According to MS2, CsSnBr2Cl (P4/mmm) has a hole effective mass (harmonic mean over directions) of 0.065 m_0.
According to GLLB-SC, Mg2CdZnSe2S2 (Cm) (4 + 4 superlattice) has a hole effective mass (harmonic mean over directions) of 0.672 m_0.
According to PBE+D3(BJ), triclinic ZrBr₂Cl₂ (#2) (1 + 1 superlattice) (remark: doubtful) has a hole effective mass (harmonic mean over directions) of 1.448 m_0.
At the vdW-DF-C09 level, AlGaB4N6 (Pm) (1 + 1 superlattice) shows a hole effective mass (harmonic mean over directions) of 0.793 m_0.